Computed values

Crystal  Symmetry  Theory  Result
cubic ScPtZnAl  #216  r2SCAN  interband imaginary permittivity ε″ at 3 eV 11; interband imaginary permittivity ε″ at 5 eV 11
cubic YTaRu2  #225  r2SCAN  interband imaginary permittivity ε″ at 3 eV 17; interband imaginary permittivity ε″ at 5 eV 12
ZrNiBC  P4/nmm  r2SCAN  interband imaginary permittivity ε″ at 3 eV 11; interband imaginary permittivity ε″ at 5 eV 9.6
PtTl2  I4/mcm  r2SCAN  interband imaginary permittivity ε″ at 0.5 eV 79; interband imaginary permittivity ε″ at 0.75 eV 72; interband imaginary permittivity ε″ at 1 eV 73; interband imaginary permittivity ε″ at 1.25 eV 53; interband imaginary permittivity ε″ at 1.5 eV 33; interband imaginary permittivity ε″ at 2 eV 16
orthorhombic Mg5Pd6Sn  #65  r2SCAN  interband imaginary permittivity ε″ at 0.5 eV 84; interband imaginary permittivity ε″ at 0.75 eV 37; interband imaginary permittivity ε″ at 1 eV 16; interband imaginary permittivity ε″ at 1.25 eV 8.9; interband imaginary permittivity ε″ at 1.5 eV 5.8; interband imaginary permittivity ε″ at 2 eV 5.7
monoclinic Pt6AgB3  #8  r2SCAN  interband imaginary permittivity ε″ at 0.5 eV 88; interband imaginary permittivity ε″ at 0.75 eV 75; interband imaginary permittivity ε″ at 1 eV 47; interband imaginary permittivity ε″ at 1.25 eV 34; interband imaginary permittivity ε″ at 1.5 eV 30; interband imaginary permittivity ε″ at 2 eV 21
orthorhombic Pd3Pt3Sn2  #47  r2SCAN  interband imaginary permittivity ε″ at 3 eV 15; interband imaginary permittivity ε″ at 5 eV 6.6
orthorhombic Pd2Cu5Si  #55  r2SCAN  interband imaginary permittivity ε″ at 0.5 eV 125; interband imaginary permittivity ε″ at 0.75 eV 61; interband imaginary permittivity ε″ at 1 eV 42; interband imaginary permittivity ε″ at 1.25 eV 26; interband imaginary permittivity ε″ at 1.5 eV 18; interband imaginary permittivity ε″ at 2 eV 13
orthorhombic LaAu4Ge2  #65  r2SCAN  interband imaginary permittivity ε″ at 0.5 eV 43; interband imaginary permittivity ε″ at 0.75 eV 41; interband imaginary permittivity ε″ at 1 eV 33; interband imaginary permittivity ε″ at 1.25 eV 25; interband imaginary permittivity ε″ at 1.5 eV 19; interband imaginary permittivity ε″ at 2 eV 16
CaNi4P2  R-3m  r2SCAN  interband imaginary permittivity ε″ at 3 eV 7.1; interband imaginary permittivity ε″ at 5 eV 6.6
Ti6FeCo  I4/mmm  r2SCAN  interband imaginary permittivity ε″ at 3 eV 19; interband imaginary permittivity ε″ at 5 eV 7.4
tetragonal Hf5Fe3  #123  r2SCAN  interband imaginary permittivity ε″ at 3 eV 18; interband imaginary permittivity ε″ at 5 eV 9.9
orthorhombic La4GaBiN  #63  r²SCAN+rVV10  interband imaginary permittivity ε″ at 0.5 eV 32; interband imaginary permittivity ε″ at 0.75 eV 24; interband imaginary permittivity ε″ at 1 eV 24; interband imaginary permittivity ε″ at 1.25 eV 19; interband imaginary permittivity ε″ at 1.5 eV 17; interband imaginary permittivity ε″ at 2 eV 12
tetragonal HfIr2  #141  r2SCAN  interband imaginary permittivity ε″ at 0.5 eV 65; interband imaginary permittivity ε″ at 0.75 eV 29; interband imaginary permittivity ε″ at 1 eV 26; interband imaginary permittivity ε″ at 1.25 eV 23; interband imaginary permittivity ε″ at 1.5 eV 18; interband imaginary permittivity ε″ at 2 eV 27
Y2NiSi3  P6/mmm  r2SCAN  interband imaginary permittivity ε″ at 0.5 eV 28; interband imaginary permittivity ε″ at 0.75 eV 18; interband imaginary permittivity ε″ at 1 eV 13; interband imaginary permittivity ε″ at 1.25 eV 14; interband imaginary permittivity ε″ at 1.5 eV 18; interband imaginary permittivity ε″ at 2 eV 18
AgAu8Zn6  R-3  r2SCAN  interband imaginary permittivity ε″ at 3 eV 5.8; interband imaginary permittivity ε″ at 5 eV 4.3
Ba3Al2Sn3  Cmcm  r2SCAN  interband imaginary permittivity ε″ at 3 eV 17; interband imaginary permittivity ε″ at 5 eV 5.1
hexagonal Hf3Cu2Zn3  #189  r2SCAN  interband imaginary permittivity ε″ at 3 eV 11; interband imaginary permittivity ε″ at 5 eV 9.0
cubic Ni5S8  #216  r2SCAN  interband imaginary permittivity ε″ at 0.5 eV 24; interband imaginary permittivity ε″ at 0.75 eV 40; interband imaginary permittivity ε″ at 1 eV 31; interband imaginary permittivity ε″ at 1.25 eV 36; interband imaginary permittivity ε″ at 1.5 eV 23; interband imaginary permittivity ε″ at 2 eV 15
BaScGa  P4/nmm  r2SCAN  interband imaginary permittivity ε″ at 0.5 eV 18; interband imaginary permittivity ε″ at 0.75 eV 18; interband imaginary permittivity ε″ at 1 eV 26; interband imaginary permittivity ε″ at 1.25 eV 19; interband imaginary permittivity ε″ at 1.5 eV 16; interband imaginary permittivity ε″ at 2 eV 17
ScGeTe3  P21/m  r²SCAN+rVV10  interband imaginary permittivity ε″ at 0.5 eV 16; interband imaginary permittivity ε″ at 0.75 eV 10; interband imaginary permittivity ε″ at 1 eV 8.3; interband imaginary permittivity ε″ at 1.25 eV 5.7; interband imaginary permittivity ε″ at 1.5 eV 4.2; interband imaginary permittivity ε″ at 2 eV 10
orthorhombic Au2ZnIn2  #59  r2SCAN  interband imaginary permittivity ε″ at 3 eV 11; interband imaginary permittivity ε″ at 5 eV 3.0
hexagonal LaMg2Ni3  #191  r2SCAN  interband imaginary permittivity ε″ at 3 eV 13; interband imaginary permittivity ε″ at 5 eV 5.9
trigonal LaScPt2Si2  #164  r2SCAN  interband imaginary permittivity ε″ at 3 eV 12; interband imaginary permittivity ε″ at 5 eV 9.6
orthorhombic TaNbP2  #44  r2SCAN  interband imaginary permittivity ε″ at 3 eV 16; interband imaginary permittivity ε″ at 5 eV 14
ScGe2  Cmcm  r2SCAN  interband imaginary permittivity ε″ at 0.5 eV 67; interband imaginary permittivity ε″ at 0.75 eV 45; interband imaginary permittivity ε″ at 1 eV 33; interband imaginary permittivity ε″ at 1.25 eV 25; interband imaginary permittivity ε″ at 1.5 eV 27; interband imaginary permittivity ε″ at 2 eV 17
orthorhombic NbNiSe5  #63  r²SCAN+rVV10  interband imaginary permittivity ε″ at 0.5 eV 29; interband imaginary permittivity ε″ at 0.75 eV 26; interband imaginary permittivity ε″ at 1 eV 23; interband imaginary permittivity ε″ at 1.25 eV 17; interband imaginary permittivity ε″ at 1.5 eV 15; interband imaginary permittivity ε″ at 2 eV 15
orthorhombic PdPtB  #31  r2SCAN  interband imaginary permittivity ε″ at 0.5 eV 13; interband imaginary permittivity ε″ at 0.75 eV 14; interband imaginary permittivity ε″ at 1 eV 12; interband imaginary permittivity ε″ at 1.25 eV 9.4; interband imaginary permittivity ε″ at 1.5 eV 11; interband imaginary permittivity ε″ at 2 eV 17
orthorhombic La4Ni3Rh  #25  r2SCAN  interband imaginary permittivity ε″ at 3 eV 15; interband imaginary permittivity ε″ at 5 eV 6.5
tetragonal LiYbNb2O6F  #119  r2SCAN  interband imaginary permittivity ε″ at 3 eV 0.17; interband imaginary permittivity ε″ at 5 eV 1.7
hexagonal Y2Au3Al6  #189  r2SCAN  interband imaginary permittivity ε″ at 3 eV 18; interband imaginary permittivity ε″ at 5 eV 6.8
YMgCuZn  F-43m  r2SCAN  interband imaginary permittivity ε″ at 0.5 eV 52; interband imaginary permittivity ε″ at 0.75 eV 40; interband imaginary permittivity ε″ at 1 eV 28; interband imaginary permittivity ε″ at 1.25 eV 23; interband imaginary permittivity ε″ at 1.5 eV 18; interband imaginary permittivity ε″ at 2 eV 6.1